DFT results

ZrVP (space group Pnma, #62) by r²SCAN -> electrons per atom (filled shells, Zr 4d) 3.3, band centre from the Fermi level (filled shells, Zr 4d) -2.71 eV, electrons per atom (filled shells, V 3d) 4.0, band centre from the Fermi level (filled shells, V 3d) -1.89 eV, electrons per atom (filled shells, P 3p) 3.7, band centre from the Fermi level (filled shells, P 3p) -4.71 eV
CaIr2GeSi (space group I4mm, #107) by r²SCAN -> electrons per atom (filled shells, Ir 5d) 8.2, band centre from the Fermi level (filled shells, Ir 5d) -3.44 eV, electrons per atom (filled shells, Ge 4s) 1.5, band centre from the Fermi level (filled shells, Ge 4s) -9.64 eV, electrons per atom (filled shells, Ge 4p) 3.1, band centre from the Fermi level (filled shells, Ge 4p) -4.18 eV
Zr6Al7 (space group R-3m, #166) by r²SCAN -> volume 18.8 Å³ per atom
NaBrO4·H2O (space group C2/c) by HSE06 -> calculated least direct gap 5.68 eV, calculated band gap with spin-orbit coupling 5.67 eV
Ca2Ni2Sn (space group Immm, #71) by r²SCAN -> reflectance (450 nm) 46 %, reflectance (550 nm) 51 %, reflectance (633 nm) 55 %, reflectance (650 nm) 56 %
TiAu4 (space group I4/m) by HSE06 -> sizes of the largest moments within atomic spheres (Ti) 0.89 μB
CrSnSe2 (space group P2_1/m, #11) by r²SCAN+rVV10 -> states at Fermi level with spin-orbit coupling 0.30 per eV per atom
Y2In3Al3 (space group Pmmm, #47) by r²SCAN -> permittivity at 633 nm (ε1) -7.1, permittivity at 633 nm (ε2) 41